Simulation summary

| crystal | space group | system | theory | remark | result |
|---|---|---|---|---|---|
| NiIrCu12 | P-1 | - | MACE-MPA-0 (machine-learned potential) | - | bulk elastic modulus 146 GPa |
| hafnium cobalt silicide (HfCoSi) | Pnma, no. 62 | hafnium-site silver, 1 in 8 | r2SCAN meta-GGA | - | unit cell dimension a 6.337 Å; unit-cell parameter b 3.834 Å; c-axis lattice parameter 6.979 Å; mean dopant-site bond length (CN = 16) 2.958 Å; relative variation of the volume per atom -0.606 % |
| Cu3ZnTe4 | P-43m | - | r²SCAN+D4 | - | density of states within about 0.4 eV of the Fermi energy 0.560 states/eV per atom |
| Ge9Si2C | P3m1, no. 156 | silicon-site phosphorus (site 2 of 2), 1 in 6 | r2SCAN meta-GGA | - | unit cell dimension a 3.858 Å; c-axis lattice parameter 19.09 Å; mean dopant-site bond length (CN = 4) 2.389 Å; relative variation of the volume per atom -0.017 % |
| hafnium titanium tantalum nitride (Hf2TiTaN) | P4/mmm, no. 123 | - | r²SCAN+SOC | - | density of states within about 0.4 eV of the Fermi energy 0.644 states/eV per atom |
| CrTiSiN | R3m | (11-20) surface, 4.3 Å film | DFT (PBEsol) | - | density of states within about 0.2 eV of the Fermi energy 0.824 states/eV per atom; spin polarization near E_F -16.79 %; maximum local spin moment 0.414 μ_B |
| Ti2Rh4NiPd | Cmmm | - | r2SCAN meta-GGA | - | density of states within about 0.4 eV of the Fermi energy 0.849 states/eV per atom; mixing energy relative to TiRh2Ni and TiRh2Pd in the P4/mmm structure 3.798 meV per atom |
| Sn3Si4Ge7 | Imm2, no. 44 | neutral tin monovacancy (site 3 of 3), 28-atom cell, from the pure elements | optB88-vdW | doubtful: it includes the strain energy of another functional's geometry | E_f 1.79 eV |
| hafnium chromium aluminum carbide (Hf3CrAl2C2) | P3m1, no. 156 | carbon-site silicon (next to 3 Cr and 3 Hf), 1 in 8 | HSE06 hybrid DFT | - | total spin magnetic moment of the cell 9.537 μ_B; maximum local spin moment 2.867 μ_B |
| K2VBr6 | C2/m | (001) surface, 5.9 Å film | HSE06 hybrid DFT | - | average nearest-neighbor distance ⟨d_NN⟩ 2.666 Å; slab thickness d between the centres of the outermost atoms 3.123 Å; min. internuclear distance 2.437 Å |
| ordered Ta0.5Nb0.5Ru2Co | Pmm2, no. 25 | tantalum-site zirconium, 1 in 4 | r2SCAN meta-GGA | - | unit cell dimension a 3.796 Å; unit-cell parameter b 3.821 Å; c-axis lattice parameter 7.568 Å; mean dopant-site bond length (CN = 12) 2.756 Å; relative variation of the volume per atom 0.686 % |
| KCdSbCl6 | P312, no. 149 | (11-20) facet, 3.4 Å film | HSE06 hybrid DFT | - | ionization potential (IP) 7.21 eV |
| iron arsenide (Fe5As) | Cmmm, no. 65 | (010) facet, 5.9 Å film | HSE06 hybrid DFT | - | total magnetic moment per atom 2.43 Bohr magnetons per atom |
| AgBSe2 | P-1, no. 2 | - | PET-MAD-S 1.6+D3(BJ) (machine-learned potential) | - | bulk elastic modulus 17 GPa |
| molybdenum aluminum sulfide (Mo4AlS8) | F-43m, no. 216 | molybdenum-site indium, 1 in 8 | AM05 | - | density of states within about 0.4 eV of the Fermi energy 0.304 states/eV per atom; total spin magnetic moment of the cell 0.001 μ_B; maximum local spin moment 0.001 μ_B |
| Ga3BiSb2Se6Te3 | P31m, no. 157 | - | DFT-LDA | doubtful: it includes the strain energy of another functional's geometry | formation enthalpy -0.27 eV per atom |